Compound & Symmetry & Case & Method & Remark & max. atomic spin moment ms [μB] & observed \\
\hline
ordered In₀.₈Ga₀.₂P & Cm, monoclinic & neutral In vacancy (site 4 of 4), 30-atom simulation cell & PBE & - & 0.120 & - \\
CuHFCl & R3m, rhombohedral & Pb atom occupying a Cu lattice site, biaxially strained by -1% in the ordered crystal's own (0001) plane, 1 out of 8 & r2SCAN+rVV10 & - & 0.157 & - \\
ordered PbHf₀.₅Ti₀.₅O₃ & Pmm2, orthorhombic & neutral antisite Ti on the Pb sublattice, 30-atom simulation cell & PBEsol & doubtful & 0.707 & - \\
ordered Ga₀.₂₅Al₀.₇₅N & P4̄3m, cubic & C atom occupying a N lattice site, site fraction 1/16 & PBEsol & - & 0.292 & - \\
ordered Ge₁.₅Si₁.₅N₄ & P31c, trigonal & neutral N vacancy (next to 3 Si), 28-atom simulation cell & revPBE & - & 0.050 & - \\
alpha-MoCl3 & C2/m & sheet, 1 layer & LDA & - & 0.000 & - \\
MnHg2S3 & I-4m2 & - & PBEsol & - & 3.789 & - \\
cobaltous chloride & P3̄m1, trigonal & two-dimensional structure, 1 layer thick & LDA & - & 2.404 & - \\
lead tin telluride PbSnTe₂ & R3̄m, rhombohedral & neutral antisite Sn on the Te sublattice, 28-atom simulation cell & HSE06 & - & 0.000 & - \\
cobalt nickel platinum boride Co₄NiPt₃B₄ & Amm2, orthorhombic & - & PBE & - & 1.443 & - \\
rutile MnF2 & P42/mnm & (001) surface, 6.6 Å film & PBEsol & not the ground state; doubtful: differences from other cells or methods may come from unequal k-meshes, smearings or other settings & 3.979 & - \\
ilmenite nickel titanium trioxide & R3̄, rhombohedral & - & PBEsol+U & - & 1.697 & ordered moment = 2.3 μB (for Ni, neutron diffraction) \\
Al₅GaAsP₅ & Pmm2, orthorhombic & neutral antisite P on the Al sublattice (next to 1 As and 3 P), 24-atom simulation cell & PBE+D3(BJ) & - & 0.000 & - \\
CdI2-type manganous iodide & - & - & LDA & not the ground state & 4.215 & ordered moment = 4.6 μB (hexagonal, for Mn, neutron diffraction) \\
wurtzite aluminium nitride & P6₃mc, hexagonal & C atom occupying a N lattice site, site fraction 1/18 & PBEsol & - & 0.326 & - \\
BiI3-type vanadium tribromide & - & - & LDA & - & 1.801 & - \\
sodium chromate(VI) & Cmcm, orthorhombic & neutral Na vacancy (4-fold site), 28-atom simulation cell & r2SCAN & - & 0.087 & - \\
Al₂CrMnO₄Cl₄ & Fmm2, orthorhombic & two-dimensional structure, 1 layer thick & vdW-DF-cx & - & 3.719 & - \\
Fe₂Ni₃ intermetallic & C2/m, monoclinic & (100) surface plane, 3.6 Å thick & PBEsol & - & 2.874 & - \\
vanadium(III) oxyfluoride & Pmmn, orthorhombic & two-dimensional structure, 1 layer thick & PBE+D3(BJ) & - & 1.835 & - \\
TaFePbSnO₆ & F4̄3m, cubic & - & r2SCAN & not the ground state & 4.145 & - \\
L12 FeNi₃(111) & - & 4.1 Å thick & PBE & - & 2.911 & - \\
strontium manganese oxide SrMn₂O₄ & C2/c, monoclinic & - & r2SCAN & - & 3.121 & - \\
potassium chromite & C2/m, monoclinic & neutral H interstitial defect, 32-atom simulation cell & r2SCAN & doubtful & 2.623 & - \\